Simulation summary

## a free-standing (0001) film of 7 cation layers cut from α (corundum, R-3c) Al2O3, indexed on a 4.8 × 4.8 × 13.0 Å cell, 2×2 cell, bare, doped with 1 In for Al per 78 Å² cell, dopants in the outermost cation layer
LDA on r2SCAN+rVV10 geometries results
remark: the same calculation in r2SCAN+rVV10 missed its lab check
segregation energy from the film's middle (negative if favorable): -0.675 eV per In

## a-Ga-Zn-O (cation ratio Ga:Zn = 5:1), Ga atom (bonded to 5 O; 3.93 Å from the defect) at interstitial H (charge +1; as a hydroxyl; nearest metals Ga at 2.5 Å, Ga at 2.5 Å, Ga at 2.8 Å, Zn at 3.1 Å and Zn at 3.3 Å)
r2SCAN results
remark: such values missed their lab check; a learned potential made the glass
quadrupole coupling C_Q of ⁷¹Ga: 20.0 MHz
field-gradient asymmetry η: 0.61

## the aqueous cleavage of the Ga-O bond of GaF2(H2O)-OGa(OH)2(H2O) (a cluster model of Ga2O3) by F⁻, 3 further explicit waters, etchant at 1 mol/L, a path on which the metal first binds the new group
r2SCAN-D4/SMD//B3LYP-D4 results
remark: this method missed its lab check; includes the metal's uptake of water; the metal may hold too few waters; forms with a further bridge, which can be much lower, were left out
Gibbs energy of the reactant complex relative to the separated reactants (25 °C): -40.1 kJ/mol
Gibbs energy of the intermediate relative to the separated reactants (with the bond whole and a new group other than water on the metal, 25 °C): -50.2 kJ/mol
Gibbs energy of the product complex relative to the separated reactants (25 °C): -42.6 kJ/mol

## individual Fe atom on the (0001) surface of Re
r2SCAN+rVV10 results
remark: this method missed its lab check on metal adatoms
adsorption energy from the free atom (negative if bound): -4.241 eV